Within rSCAN, HfFe2Pd9 (P-3m1) (remark: not the ground state) is found to have a magnetic moment of 0.73 Bohr magnetons per atom. Within LDA, S1 Te1 V1 (P3m1, No. 156) is found to have a magnetic moment of 0.36 Bohr magnetons per atom. Al2 Co1 Ni1 (Cm, No. 8) (lattice parameters set to PtNiAl2 values) was studied in optB88-vdW, where its magnetic moment equals 0.11 Bohr magnetons per atom. Within r2SCAN+SOC, TiO3 (R-3m) is found to have a magnetic moment of 0.50 Bohr magnetons per atom. Mn2 N1 (Pnnm, No. 58) was studied in PBEsol+SOC, where its magnetic moment equals 1.38 Bohr magnetons per atom. orthorhombic CuGeO3 (Pmma) (-0.5% biaxial strain in the (001) plane) was studied in HSE03 (remark: not the ground state), where its magnetic moment equals 0.20 Bohr magnetons per atom. As2 Mn2 Sr1 (P-3m1, No. 164) was studied in r2SCAN (remark: not the ground state; doubtful: it relaxed to a cell whose proportions differ from the given one's by over 8%), where its magnetic moment equals 1.98 Bohr magnetons per atom. Within PBEsol, F4 Tl2 V1 (I4/mmm, No. 139) is found to have a magnetic moment of 0.40 Bohr magnetons per atom.